According to HSE06, amorphous silicon aluminum oxynitride (Si₀.₅₁Al₀.₄₉O₁.₂₅₅N₀.₃₃₄) (remark: a learned potential made the glass) has a theoretical band gap E_g including band-tail states of 4.936 eV.

At the HSE06 level, amorphous Si62Ta20Mg18 oxynitride with 36% N (remark: a learned potential made the glass) shows a theoretical band gap E_g including band-tail states of 3.444 eV.

According to HSE06, amorphous silicon yttrium oxynitride (Si₀.₆Y₀.₄O₁.₄₄₇N₀.₂₃₆) (remark: a learned potential made the glass) has a theoretical band gap E_g including band-tail states of 4.789 eV.

According to HSE06, a-Si₀.₆₅Al₀.₂₉Ti₀.₀₆Ox (remark: a learned potential made the glass) has a theoretical band gap E_g including band-tail states of 4.820 eV.

At the HSE06 level, a-Si₀.₅₃La₀.₄₇Ox (remark: a learned potential made the glass) shows a theoretical band gap E_g including band-tail states of 5.630 eV.

According to HSE06, a-Si₀.₄₉La₀.₄₆Ti₀.₀₅Ox (remark: a learned potential made the glass) has a theoretical band gap E_g including band-tail states of 5.206 eV.

According to r²SCAN, a-Al₀.₅Si₀.₂₉Ta₀.₂₁Ox (remark: a learned potential made the glass) has a theoretical band gap E_g including band-tail states of 3.807 eV.

According to HSE06, a-Al₀.₄₈Si₀.₄₅Y₀.₀₇Ox (remark: a learned potential made the glass) has a theoretical band gap E_g including band-tail states of 5.666 eV.

At the r²SCAN level, amorphous aluminum-hafnium-oxygen (25 at.% Al, 12.5 at.% Hf and 62.5 at.% O) (remark: a learned potential made the glass) shows a theoretical E_g including band tails of 4.59 eV.

According to HSE06, a-Al₀.₅₉Si₀.₂₃Y₀.₁₈Ox (remark: a learned potential made the glass) has a theoretical band gap E_g including band-tail states of 5.526 eV.

At the HSE06 level, a-SiYAlOx (Si:Y:Al = 76:14:10) (remark: a learned potential made the glass) shows a theoretical band gap E_g including band-tail states of 6.049 eV.

According to r²SCAN, a-Si₀.₆₄Y₀.₃Ti₀.₀₆Ox (remark: a learned potential made the glass) has a theoretical band gap E_g including band-tail states of 3.526 eV.

At the HSE06 level, a-Al₀.₄₂La₀.₄Si₀.₁₈Ox (remark: a learned potential made the glass) shows a theoretical band gap E_g including band-tail states of 5.335 eV.

At the HSE06 level, a-Al₀.₅₄Sr₀.₂₉Si₀.₁₇Ox (remark: a learned potential made the glass) shows a theoretical band gap E_g including band-tail states of 5.138 eV.

According to r²SCAN, amorphous silicon strontium oxynitride (Si₀.₆₉Sr₀.₃₁O₁.₀₆₇N₀.₄₁₅) (remark: a learned potential made the glass) has a theoretical band gap E_g including band-tail states of 3.267 eV.

At the HSE06 level, a-Si₀.₆₇La₀.₃₃Ox (remark: a learned potential made the glass) shows a theoretical band gap E_g including band-tail states of 5.768 eV.

According to HSE06, amorphous aluminum silicon strontium oxynitride (Al₀.₄₇Si₀.₃₈Sr₀.₁₅O₀.₈₅₉N₀.₅₀₄) (remark: a learned potential made the glass) has a theoretical band gap E_g including band-tail states of 4.241 eV.

According to r²SCAN, amorphous WO3 (remark: a learned potential made the glass) has a theoretical E_g including band tails of 2.71 eV.

According to HSE06, amorphous silicon scandium yttrium oxynitride (Si₀.₅₇Sc₀.₂₃Y₀.₂O₁.₁₀₇N₀.₄₅₂) (remark: a learned potential made the glass) has a theoretical band gap E_g including band-tail states of 4.533 eV.

According to HSE06, amorphous silicon tantalum titanium oxynitride (Si₀.₆₉Ta₀.₂₁Ti₀.₁O₁.₃₀₅N₀.₅₃₃) (remark: a learned potential made the glass) has a theoretical band gap E_g including band-tail states of 3.411 eV.

According to HSE06, amorphous Si83Y12La5 oxynitride with 28% N (remark: a learned potential made the glass) has a theoretical band gap E_g including band-tail states of 4.629 eV.

According to HSE06, amorphous Si77Y14Ta9 oxide (remark: a learned potential made the glass) has a theoretical band gap E_g including band-tail states of 5.592 eV.

At the HSE06 level, amorphous silicon strontium oxynitride (Si₀.₆Sr₀.₄O₁.₄₁₅N₀.₁₂₃) (remark: a learned potential made the glass) shows a theoretical band gap E_g including band-tail states of 4.805 eV.

According to HSE06, amorphous Si58Al24Y18 oxide (remark: a learned potential made the glass) has a theoretical band gap E_g including band-tail states of 5.650 eV.